We ran r2SCAN+rVV10 on the reaction AlCH3(g) + H* → AlH(CH3)* (insertion in a surface bond) at a surface N atom on H-covered GaN(000-1) (H on three top atoms in four, 1.05 nm² cell) and found that its d(Al–N) at the TS (bond formed) is 3.12 Å, its d(Al–H) at the TS (bond formed) is 1.89 Å, its transition-state interatomic distance of the N–H bond broken in the reaction is 1.49 Å and its lower bound on the imaginary mode frequency at the first-order saddle point is 1277 cm-1.